When Cd replacing Ga (Cd_{Ga}) in InGa3Sb4 in P-43m (1 out of 12) is calculated with DFT-LDA (remark: doubtful: it includes the strain energy of another functional's geometry), the energy of substitution is 0.44 eV.